First-principles data

At the DFT (PBEsol) level, SrGaAl2As (#156) shows a volume per atom of 23 A^3/atom.